DFT results

WF6 adsorbed on bare tetragonal SrTiO3(001) with SrO termination, intact molecule, surface coverage 0.83 nm^-2 / r2SCAN+rVV10 (remark: the real surface's reconstruction is left out) / min. d(F–Sr), adsorbate F to surface Sr 2.56 angstrom / min. d(W–O), adsorbate W to surface O 1.78 angstrom / largest-magnitude change in W-F bond length on adsorption (signed) 0.139 angstrom